First-principles data

r²SCAN gives orthorhombic NaMgPO4 (sodium magnesium orthophosphate) (Pnma) a distance to the next valence band of 0.00 eV.
r2SCAN+rVV10 predicts that orthorhombic BaYCuTeSe2 (Cmcm) has a distance to the next valence band of 0.10 eV.
r²SCAN gives rhombohedral Mg3PoO6 (R-3) a distance to the next valence band of 0.07 eV.
r2SCAN+rVV10 predicts that tetragonal ordered Na1.5Li0.5Te (P-4m2) has a distance to the next valence band of 0.00 eV.
r²SCAN predicts that spinel CdRh2O4 has a distance to the next valence band of 0.00 eV.
r2SCAN+rVV10 predicts that orthorhombic Cs2MgGeS4 (Fddd) has a distance to the next valence band of 0.00 eV.
r²SCAN predicts that monoclinic Cs2Al2O3F2 (C2/m) has a distance to the next valence band of 0.10 eV.
r²SCAN gives tetragonal mercury cadmium fluoride Hg2CdF6 (P42/mnm) a distance to the next valence band of 0.13 eV.
r²SCAN predicts that rhombohedral calcium palladium oxide Ca4PdO6 (R-3c) has a distance to the next valence band of 0.00 eV.
r²SCAN predicts that KB5O7(OH)2 (P21/c) has a distance to the next valence band of 0.00 eV.
r²SCAN gives RbCd(CO3)F (P-6m2) a distance to the next valence band of 1.17 eV.
r2SCAN+rVV10 predicts that triclinic C22H16N2O12 (P-1) has a distance to the next valence band of 0.07 eV.